DFT results

DFT-HSE06 run on Cd5Cu intermetallic [P-3m1] finished: formation enthalpy = 0.0 eV/atom
BEEF-vdW run on Mg2AgAlSe4 [I-42m], +0.8% biaxial strain in the (001) plane finished: atomic volume = 27 A^3/atom
DFT-PBEsol run on lithium tantalum oxide (Li7TaO6) [R3], -1.5% (11-20) biaxial strain (remark: without LO-TO splitting) finished: highest Γ-point phonon frequency = 754 1/cm
DFT-HSE06 run on HfTi2FeOs2Al6 [Imm2] finished: computed band gap E_g = 0.7 eV
DFT-r2SCAN run on Rh6CuNiAl4 [I4/mmm], -0.75% biaxial strain in the (100) plane finished: magnetic moment per atom = 0.2 Bohr magnetons per atom
DFT-r2SCAN run on cadmium silicon phosphide chalcopyrite, at p = 2 GPa (remark: without LO-TO splitting) finished: highest Γ-point phonon frequency = 495 1/cm
DFT-r2SCAN run on MgBi4O8 [P-1] finished: lowest ω_opt(Γ) (< 0 if imaginary) = 48.46 1/cm
DFT-PBEsol run on hafnium ruthenium nitride (Hf2RuN) [Immm] finished: lowest ω_opt(Γ) (< 0 if imaginary) = 71.53 1/cm
DFT-r2SCAN run on Ag2HgSiSe3Te [Cm], +0.75% (001) biaxial strain finished: first-shell Se bond distance (max.) = 2.789 Å, strain along the (001) plane normal = -1.031 %
DFT-r2SCAN run on RuRh intermetallic [P-6m2] finished: Debye temperature Θ_D from the average sound velocity = 481.7 K
DFT-r2SCAN run on Hf4Co intermetallic [I4/m], at p = 6 GPa (remark: without LO-TO splitting) finished: highest Γ-point phonon frequency = 175 1/cm
BLYP run on silver antimony telluride [Pnma] (remark: doubtful: it includes the strain energy of another functional's geometry) finished: formation enthalpy = 0.0 eV/atom [measured: AgSbTe2 (Fm-3m): formation enthalpy = -44.5 kJ/mol, or -0.115 eV/atom (298 K, EMF)]
evGW@r2SCAN run on barium strontium magnesium phosphide (Ba3SrMg2P4) [Cm] finished: computed band gap E_g = 1.8 eV
optB88-vdW run on hafnium titanium bismuth antimonide (Hf2Ti2BiSb) [I4mm] finished: atomic volume = 21 A^3/atom
DFT-HSE06 run on RuNiZnGa intermetallic [F-43m] finished: formation enthalpy = -0.3 eV/atom
mBEEF run on MgHfZrPd intermetallic [P4mm] finished: formation enthalpy = -0.5 eV/atom
DFT-PBEsol run on yttrium ruthenium phosphide (YRu6P4) [P-6m2] finished: atomic volume = 14 A^3/atom
DFT-HSE06 run on Ca2Co2BSi [Immm] (remark: without LO-TO splitting) finished: highest Γ-point phonon frequency = 813 1/cm
MACE-MPA-0 (machine-learned potential) run on CaGa4 intermetallic [I4/mmm] finished: formation enthalpy = -0.4 eV/atom
TM run on BeCd5Se2Te4 [P3m1] finished: formation enthalpy = -0.3 eV/atom
DFT-PBEsol run on Mg4STe3 [R3m] finished: atomic volume = 30 A^3/atom
revM11 run on zirconium trisulfide [P21/m], uniaxial strain ε = +2% along [100] finished: computed direct gap E_g,dir = 7.010 eV [measured: unstrained ZrS3 (ZrSe3 type, P21/m): smallest direct gap = 2.57 eV (single crystal, E perpendicular to b, optical absorption)]
DFT-PBEsol run on NaMg4SbBi2 [P4/mmm] finished: atomic volume = 30 A^3/atom
DFT-PBEsol run on ZnAsP [Cm] (remark: without LO-TO splitting) finished: highest Γ-point phonon frequency = 297 1/cm
DFT-r2SCAN run on titanium orthosilicate [I-4], +1.5% (001) biaxial strain finished: strain-induced change in total energy = 2.458 meV atom⁻¹, mean in-plane normal stress in the tension-positive convention = 1.327 GPa
DFT-r2SCAN run on FeGe2 [I4/mcm], -0.8% uniaxial strain along [001] finished: lowest ω_opt(Γ) (< 0 if imaginary) = 133.8 1/cm
PET-OMat-S (machine-learned potential) run on MgYScPt2 [I-4m2], +1.5% biaxial strain in the (001) plane, other dimensions held finished: strain-induced change in total energy = 5.407 meV atom⁻¹, mean in-plane normal stress in the tension-positive convention = 2.660 GPa
B1WC run on TiZr2S3Se3 [P3m1] finished: computed band gap E_g = 1.0 eV
PET-OMat-S (machine-learned potential) run on FeTeSe [Pmn21] finished: arithmetic mean of the Voigt and Reuss shear moduli = 74.38 GPa, VRH-averaged elastic modulus E = 183.3 GPa, Poisson's ratio (Voigt–Reuss–Hill average) = 0.232, v_L (polycrystal) = 5.266 km/s, polycrystalline transverse sound velocity = 3.111 km/s, Debye temperature Θ_D from the average sound velocity = 385.2 K
HISS run on Ti2Bi intermetallic [I4/mmm], +3% (100) biaxial strain (remark: doubtful: the cells may be in different spin or electronic states, so their differences needn't come from the stated change) finished: N(E) within ~0.2 eV of E_F = 0.485 states/eV per atom, strain-induced change in total energy = 12.21 meV atom⁻¹
DFT-PBEsol run on Al5P4As [Imm2] (remark: doubtful) finished: average ε_∞ = 8.542, Tr(κ_L)/3 at room temperature = 38.19 W/(m K), direction-averaged lattice contribution to the thermal conductivity at room temperature with every element isotopically pure = 38.19 W/(m K), directionally averaged long-wavelength refractive index = 2.923
rVV10 run on LuScTe2BrCl [Pmm2] (remark: without LO-TO splitting) finished: highest Γ-point phonon frequency = 259 1/cm